Calculated properties

With r2SCAN meta-GGA, we obtain for the 119Sn Mössbauer spectrum of ScIr$_{2}$Sn$_{2}$ in Pmmn, #59 an average isomer shift relative to CaSnO$_{3}$ or SnO$_{2}$ of 1.53 mm/s.

Calculations on GeO$_{2}$ in I$\bar{4}$m2, #119 with r2SCAN meta-GGA yield an n-type DOS effective mass of 0.52 m_0, a conduction-band effective DOS at 300 K of 9.3e+18 cm^-3, an energy distance from the lowest conduction band to the next of 3.00 eV, a hole effective mass of 11 m_0, a density of states effective mass of holes of 7.5 m_0 and a N$_{v}$ at 300 K of 5.1e+20 cm^-3.

With r2SCAN meta-GGA, we obtain for Sr2Pd6GaGe in C2/m a Sr 4d partial density of states at the Fermi level per eV per Sr atom of 0.17, a Pd 4d partial density of states at the Fermi level per eV per Pd atom of 0.17, a Ga 4s partial density of states at the Fermi level per eV per Ga atom of 0.031, a Ga 4p partial density of states at the Fermi level per eV per Ga atom of 0.43, a Ge 4s partial density of states at the Fermi level per eV per Ge atom of 0.034 and a Ge 4p partial density of states at the Fermi level per eV per Ge atom of 0.51.

Calculations on Y$_{4}$PSe$_{3}$ in I4/mmm, #139 with r2SCAN meta-GGA (remark: metallic, and in good metals electrons carry most of the heat) yield a ratio of bulk modulus to shear modulus of 1.77, a longitudinal sound velocity of 5.19 km/s, a transverse sound velocity of 2.94 km/s, a Debye-averaged speed of sound of 3.27 km/s, a Θ$_{D}$ of 339 K and a minimum lattice thermal conductivity κ$_{min}$ of 0.75 W m⁻¹ K⁻¹.

With r2SCAN+U, we obtain for CuV$_{2}$(P$_{2}$O$_{7}$)$_{2}$ in P2$_{1}$/c, #14 an effective mass of electrons along the crystallographic a axis of 7.5 m_0 and a conduction-band effective mass along b of 11 m_0.

With r2SCAN meta-GGA, we obtain for Ca$_{4}$In$_{5}$Sn$_{2}$ in P2/m, #10 a 5s orbital population per In atom (occupied states) of 1.4, a band center ε_5s − E$_{F}$ of occupied In states of -5.21 eV, a 5p orbital population per In atom (occupied states) of 2.4, a band center ε_5p − E$_{F}$ of occupied In states of -2.22 eV, a 5s orbital population per Sn atom (occupied states) of 1.6 and a band center ε_5s − E$_{F}$ of occupied Sn states of -7.37 eV.

Calculations on Ba2CaIr3O12 in C2/m with r2SCAN meta-GGA yield a log-log slope of magnetic moment versus volume of 0.50 and a B of 85.3 GPa.

With r2SCAN meta-GGA, we obtain for Ti6VRh5 in Immm a Drude plasma frequency of 3.52 eV, a v$_{F}$,rms of 3.27 ×10⁵ m/s, an interconnect figure of merit ρλ of 14.1 ×10⁻¹⁶ Ω m², a minimum plasma frequency of 2.64 eV, a maximum Drude plasma frequency of 4.59 eV and a best-axis ρλ of 8.50 ×10⁻¹⁶ Ω m².